compound & case & functional & remark & activation barrier [eV] & largest step barrier relative to a minimum on the path [eV] \\
\hline
a-HfO$_{2}$ slab with 6.7 surface OH per nm² & reaction C2H6ClOSi* + H* → C2H7ClOSi at a full inhibitor layer of dichlorodimethylsilane (bound by SiMe2Cl2 + H* → SiC2H6Cl* + HCl; 3.3 per nm²), 1.19 nm² cell & rev-vdW-DF2//r2SCAN+rVV10 & r2SCAN+rVV10 missed its lab check on layers' densities and losses; one patch of a glass that a learned potential made; the saddle may be that of another motion & 0.60 & 0.75 \\